First-principles data

Compound & Space group & Method & Formation energy from the elements [eV atom⁻¹] \\
\hline
LaCr2B6 & Immm & r2SCAN & -0.51 \\
rhombohedral Au₂Bi₃Sb & R3̄, No. 148 & r2SCAN+rVV10 & -0.01 \\
triclinic La₇Ta₈SbO₈N₁₆ & P1, No. 1 & HSE06 & -1.90 \\
hexagonal HfCo₃B₂ & P6/mmm, No. 191 & r2SCAN & -0.49 \\
monoclinic MgV₄₇N₂₄ & Cm, No. 8 & r2SCAN & -1.07 \\
triclinic Mg₈Cd₈O₁₅Te & P1, No. 1 & r2SCANh & -1.84 \\
tetragonal GaTi₁₅O₃₂ & P4̄m2, No. 115 & r2SCANh & -3.22 \\
tetragonal Gd₂Os & I4/mmm, No. 139 & r2SCAN & -0.15 \\